Calculated properties

Q: What does r2SCAN+rVV10 give for Sb$_3$Te$_2$ (R-3m, no. 166)?
A: The formation energy is -0.05 eV/atom.

Q: What does r²SCAN give for a helium interstitial defect (He$_\text{i}$) in TiCrAs (P-62m, no. 189)?
A: The binding energy of one added He atom is -3.06 eV, the volume that one added He atom takes up is 17.0 Å³ and the change of the cell's net moment with one He atom added is 1.57 μB.